HSE06 run on Na2Al2Po3Te (space group Fmm2) finished: theoretical Eg = 1.61 eV
LDA run on ordered W0.5Mo0.5Pt (space group P4/mmm) finished: volume per atom = 14.7 Å3/atom
LDA run on TiNb4 (space group R-3m) finished: volume per atom = 17.1 Å3/atom
HSE06 run on Ag3In2GaO6 (space group C2/m) finished: average nearest-neighbor distance around In (CN = 6) = 2.173 Å, average nearest-neighbor distance around Ga (CN = 6) = 2.015 Å
SCAN run on Sc6Al2BO (space group Fm-3m) finished: near-Fermi-level density of states (DOS, window half-width ≈ 0.2 eV) = 0.334 states/eV per atom
PET-OMAD-S (machine-learned potential) run on LaRhGa6 (space group P4/mmm) finished: GH = 25.20 GPa, VRH Young's modulus = 68.46 GPa, C11 = 111.8 GPa, C12 = 59.73 GPa, C13 = 69.49 GPa, C33 = 103.6 GPa
r2SCAN run on Cu3VS3Se (space group R3m), uniaxial strain ∥ [11-20]: +0.75% finished: lowest zone-center optical phonon frequency (negative if imaginary) = 87.45 1/cm, one-third of the trace of the high-frequency dielectric tensor = 7.053, polarization-averaged long-wavelength refractive index = 2.656
HSE06+D3(BJ) run on HfZrPt2S6Se2 (space group Cm) finished: theoretical Eg = 0.61 eV